First-principles data

| Compound | Space group | Theory | Result |
|---|---|---|---|
| C5H16CdCl2O9P2 | P-1 | r2SCAN+rVV10 | shear modulus 7.5 GPa; Young's modulus 19.3 GPa; Poisson ratio 0.28; density 2.17 g/cm³; hydrostatic bulk modulus 13.7 GPa; universal anisotropy index 1.1 |
| SrMg$_3$Au$_2$ | No. 191 | DFT (r2SCAN) | unscreened plasma energy of free electrons 4.84 eV; least unscreened plasma energy over polarisations 3.97 eV; lowest plasmon 9.30 eV; plasmonic quality −ε1/ε2 at 633 nm 1.7; sunlight absorbed by an opaque piece 20 %; daylight through a 10 nm film 39 % |
| Ir2GaAl3 | Pmc21 | DFT (r2SCAN) | calculated band gap with spin-orbit coupling 0.00 eV |
| AgSn2Se3S | R-3m | r2SCAN+rVV10 | interband ε2 (0.5 eV) 1.0; interband ε2 (0.75 eV) 0.08; interband ε2 (1 eV) 0.00; interband ε2 (1.25 eV) 0.03; interband ε2 (1.5 eV) 1.9; interband ε2 (2 eV) 3.9 |